Calculated properties

* Ba2Sr2Sb2O [I4/mmm, No. 139], silicon incorporated on the antimony sublattice, 1 of 10 replaced: PET-OMAD-S (machine-learned potential) substitution energy E_sub 2.44 eV
* TaIr5 [Cmmm]: MACE-MPA-0 (machine-learned potential) V/N 14.9 Å^3/atom